First-principles data

Q: What does DFT (r2SCAN) give for Fe11Co7Al2 (P4/mmm)?
A: The ε_misfit for the best simple lattice match to GaAs(001) without symmetry breaking is 0.2 %.